With HSE06 on r²SCAN geometries, we obtain for the nearest metal to an H on metal at an O vacancy holding two H (charge 0) in amorphous 3:1:1 indium-gallium-zinc oxide (remark: such values missed their lab check, which had only other elements; a learned potential made the glass; some sites aren't minima in HSE06) a size of the quadrupole coupling C_Q of ¹¹⁵In (mean over 6 sites where that is In) of 261 MHz, a size of the quadrupole coupling C_Q of ¹¹⁵In (lowest of 6 sites where that is In) of 129 MHz, a size of the quadrupole coupling C_Q of ¹¹⁵In (highest of 6 sites where that is In) of 383 MHz and a scatter (1σ) of the size of the quadrupole coupling C_Q of ¹¹⁵In (over 6 sites where that is In) of 100 MHz.
With r²SCAN, we obtain for a metal with a share of the trapped electrons at interstitial H (charge -1; with two electrons trapped on metals) in amorphous In-Ga oxide (In:Ga = 1:1) (remark: such values missed their lab check, which had only other elements; a learned potential made the glass; some sites may ionize in a larger cell; some sites aren't minima in HSE06; most sites include a lasting rearrangement of the glass; most sites are probably less stable than at charge +1) a size of the quadrupole coupling C_Q of ¹¹⁵In (mean over 47 sites where that is In) of 293 MHz, a size of the quadrupole coupling C_Q of ¹¹⁵In (lowest of 47 sites where that is In) of 135 MHz, a size of the quadrupole coupling C_Q of ¹¹⁵In (highest of 47 sites where that is In) of 474 MHz, a scatter (1σ) of the size of the quadrupole coupling C_Q of ¹¹⁵In (over 47 sites where that is In) of 81 MHz, a size of the quadrupole coupling C_Q of ¹¹⁵In (mean over the 8 sites where it's bonded to 3 O) of 368 MHz and a size of the quadrupole coupling C_Q of ¹¹⁵In (mean over the 26 sites where it's bonded to 4 O) of 277 MHz.